Formula; Symmetry; Theory; net magnetization [μB/atom]
tetragonal Li2BaOs2O7; I4/mmm; r²SCAN; 0.00
tetragonal NaBF4 (sodium tetrafluoroborate); I41/amd; PBE; 0.00
hexagonal CsKV2Cl6; P63/mmc; r²SCAN+rVV10; 0.00
Ba2H3I; P-3m1; r²SCANh; 0.00
monoclinic Cu2Cd3Ni2O8; C2/m; r²SCAN; 0.00
cubic CsTaF6 (cesium hexafluorotantalate); F-43m; r²SCAN; 0.00
Zn2MnO3; Cm; r²SCAN+U; 0.00
LiCr2O4; Fd-3m; r²SCAN+U; 0.71
RbPbF3; R-3; r²SCAN; 0.00
orthorhombic Ba2Te3Cl; Cmmm; r²SCAN+rVV10; 0.00
SrFe2Si2O8; P1; r²SCAN+U; 0.00
RbGeCl3; P21/m; r²SCAN+rVV10; 0.00
monoclinic LiCuSc2S4; P2/m; r²SCAN; 0.00
orthorhombic NaLi2AsO4; Pmn21; r²SCAN; 0.00
ZrNiAu; I4mm; r²SCAN; 0.00
pyrochlore iron(III) fluoride; -; PBE+U; 0.00